Computed values

| crystal | symmetry | case | experiment | method | remark | result |
|---|---|---|---|---|---|---|
| alpha-disodium disulfide | - | - | - | DFT-PBE | - | calculated E_gap 0.8 eV |
| BiSbS3 | P21/m | sheet, 1 layer | - | PBE+D3(BJ) | - | ionization energy 5.9 eV |
| SnGeS2Se2 | Pm, no. 6 | two-dimensional structure, 1 ML | - | HSE06@PBE | - | calculated E_gap 1.0 eV |
| Pb3SeTe2(10-10) slab | P-3m1, no. 164 | 15.8 Å thick film | - | DFT-PBE | - | mean distance to the closest neighbouring atom 3.051 angstrom; separation of the film's two opposite outermost atomic planes 14.69 angstrom; min. internuclear distance 2.889 angstrom |
| Fe3Co2Ni(11-20) slab | P-3m1, no. 164 | 8.0 Å thick film | - | DFT-PBE | - | mean distance to the closest neighbouring atom 2.417 angstrom; separation of the film's two opposite outermost atomic planes 6.172 angstrom; min. internuclear distance 2.365 angstrom |
| nickel monosilicide | - | (001) thin film, ~8 Å thick, outermost Si replaced by Al | - | DFT-PBE | - | mean distance to the closest neighbouring atom 2.286 angstrom; separation of the outermost nuclei along the surface normal 7.267 angstrom; nearest-neighbor distance between a substituted site and the rest of the film 2.341 angstrom |
| Ti2HfCN2 | P-3m1 | (10-10) surface, 5.3 Å film | - | DFT (LDA) | - | work function 4.2 eV |
| ordered Ge0.5Si0.5O2 | P2/c, no. 13 | v(Si)^{0} center, 24-site supercell | - | DFT-PBE | - | average nearest-neighbor outward relaxation at the defect site 0.121 angstrom; maximum atomic displacement in the host lattice 0.148 angstrom |
| TaTi3Si4 | Pmmm, no. 47 | Al(Si) center (site 1 of 2), 1 out of 16 | - | DFT-PBEsol | - | average DOS within approximately ±0.4 eV of the Fermi level 0.582 states/eV per atom |
| A15 niobium-three-tin | Pm-3n, no. 223 | v(Nb)^{0} center, 32-site supercell | - | DFT-PBEsol | doubtful | average DOS within approximately ±0.4 eV of the Fermi level 0.990 states/eV per atom |
| 3R-MoSSe | R3m | sheet, 2 layers | - | DFT-HSE06 | - | calculated direct gap Eg,dir 1.685 eV |
| TiSi2O6 | C222, no. 21 | v(Ti)^{0} center, pure-element reservoirs, 36-atom supercell | - | DFT (LDA) | - | energy of formation 17.6 eV |
| 1T-SnSe2 | P-3m1 | sheet, 4 layers | bulk SnSe2 (CdI2 type (C6), P-3m1): smallest direct gap = 1.62 eV (direct transition, optical absorption) | WC | - | calculated direct gap Eg,dir 0.797 eV |
| Fe2CoPt2Mn3 | C2/m, no. 12 | - | - | RPBE | doubtful: it includes the strain energy of another functional's geometry | heat of formation 0.0 eV atom⁻¹ |
| WMo3S8 | Imm2 | neutral Mo vacancy (site 2 of 2), 24-atom cell | - | PBE+D3(BJ) | - | average nearest-neighbor outward relaxation at the defect site -0.006 angstrom; maximum atomic displacement in the host lattice 0.051 angstrom |
| Hf2TiN3(110) slab | I4/mmm, no. 139 | 4.5 Å thick film | - | SevenNet-0 (machine-learned potential) | - | surface energy σ 1.3 J m⁻² |
| TaCuAl | Amm2, no. 38 | Cu(Al)^{0} center (next to 4 Al, 2 Cu and 6 Ta), pure-element reservoirs, 36-atom supercell | - | DFT-PBEsol | - | energy of formation 0.6 eV |
| Sc2ZnAl | Fm-3m | (110) surface, 9.4 Å film | - | LDA (VWN) | doubtful: it includes the strain energy of another functional's geometry | surface energy σ 1.6 J m⁻² |
| zinc-blende magnesium monoxide | - | - | MgO (Fm-3m): bulk modulus = 160.3 GPa (isothermal) | PET-MAD-S 1.6 (machine-learned potential) | - | bulk elastic modulus 122 GPa |
| Ga4P2NAs | Ima2, no. 46 | - | - | DFT-PBEsol | - | average distance between N and its 4 nearest neighbours 2.055 angstrom |
| CoZn3O4 | Pm | Al substituting for Zn (site 3 of 3), 1 in 12 | - | DFT-r2SCAN | doubtful | average DOS within approximately ±0.4 eV of the Fermi level 0.071 states/eV per atom |
| YMoSe3 | P3m1, no. 156 | two-dimensional structure, 2-layer | - | PBE+rVV10L | - | average DOS within approximately ±0.2 eV of the Fermi level 0.476 states/eV per atom; spin polarization around the Fermi energy 8.31 %; largest local magnetic moment (spin contribution) 1.127 μB |
| SiGe5N8 | Pm | - | - | HSE06@PBE | - | calculated maximum gap around the Fermi energy 4.040 eV; calculated E_LUMO − E_HOMO 4.040 eV |
| ordered Mg0.5Zn0.5Te(11-20) slab | P3m1, no. 156 | 4.4 Å thick film | - | HSE06@PBE | - | electron affinity (EA) 2.7 eV |